Simulation summary

| formula | case | theory | remark | result |
|---|---|---|---|---|
| a-SiO<sub>2</sub> (4.1 OH/nm²) | bis(1-dimethylamino-2-propoxo)nickel adsorbed on a full inhibitor layer of (dimethylamino)trimethylsilane (bound by SiMe3(NMe2) + H* → SiC3H9* + C2H7N; 2.8 per nm²), 10 Pa gas pressure, 1.45 nm² cell | transition-state theory on optB88-vdW//r²SCAN+rVV10 | not checked against measurements; crowded by its periodic images; one patch of a glass that a learned potential made; the slab has a lower form; with estimated vibrations | log10 of the equilibrium fractional coverage by the intact molecule, ignoring reactions (250 °C) -7.4 |
| bare amorphous HfO2 | tricarbonyl(trimethylenemethane)ruthenium adsorbed on a full inhibitor layer of (dimethylamino)trimethylsilane (bound by SiMe3(NMe2) → SiC3H9* + C2H6N*; 0.8 per nm²), 1.19 nm² cell, gas at 10 Pa | transition-state theory on rev-vdW-DF2//r²SCAN+rVV10 | not checked against measurements; one patch of a glass that a learned potential made; with estimated vibrations | log10 of the equilibrium fractional coverage by the intact molecule, ignoring reactions (250 °C) -5.9 |
| W (110), bare | tris(tert-butoxy)(hydroxy)silane adsorbed on a full inhibitor layer of aniline (bound by aniline → C6H6N* + ½ H2; 2.7 per nm²), 10 Pa gas pressure, 1.48 nm² cell | transition-state theory on rev-vdW-DF2//r²SCAN+rVV10 | not checked against measurements; with estimated vibrations | log10 of the equilibrium fractional coverage by the intact molecule, ignoring reactions (250 °C) -7.5 |
| TiN (100), bare | tricarbonyl(trimethylenemethane)ruthenium adsorbed on a full inhibitor layer of pentanenitrile (bound by BuCN → C5H8N* + ½ H2; 2.8 per nm²), 10 Pa gas pressure, 1.78 nm² cell | transition-state theory on r²SCAN+rVV10 | not checked against measurements; its electronic state is in doubt; with estimated vibrations | log10 of the equilibrium fractional coverage by the intact molecule, ignoring reactions (250 °C) -6.6 |
| Cu (111), bare | HfCl4 adsorbed on a full inhibitor layer of phenylphosphonic acid (bound by PhPO3H2 → PC6H6O3* + ½ H2; 4.7 per nm²), less one molecule per cell,, 10 Pa gas pressure, 1.48 nm² cell | transition-state theory on rev-vdW-DF2//r²SCAN+rVV10 | not checked against measurements; it binds more strongly between the inhibitors; with estimated vibrations | log10 of the equilibrium fractional coverage by the intact molecule, ignoring reactions (250 °C) -8.8 |
| Ru (0001), bare | TiBr4 adsorbed on a full inhibitor layer of aniline (bound by aniline → C6H6N* + ½ H2; 1.9 per nm²), less one molecule per cell,, 10 Pa gas pressure, 1.57 nm² cell | transition-state theory on optB88-vdW//r²SCAN+rVV10 | not checked against measurements; a better pose may have been missed; with estimated vibrations | log10 of the equilibrium fractional coverage by the intact molecule, ignoring reactions (400 °C) -4.7 |